* LaAuO2 (P6_3/mmc): MACE-MPA-0 (machine-learned potential) E_form -2.3 eV/atom
* TiGeSi2O8 (P3m1), cell parameters taken from ZrGeSi2O8: PBEsol me* 3.55 m0
* Zr2HfSiO8 (Pmmm): r2SCAN volumetric mass density 6.176 g/cm^3, average nearest-neighbor distance 1.968 Å, lattice constant a 3.120 Å, cell parameter along the b axis 6.605 Å, lattice parameter c 6.746 Å, average Zr-site bond length (6 nearest neighbors) 2.096 Å
* LiIO3 (P63), +2% uniaxial strain along [0001]: PET-OMat-S+D3(BJ) (machine-learned potential) elastic strain energy 0.830 meV atom⁻¹, σ_uniaxial (tensile > 0) 1.048 GPa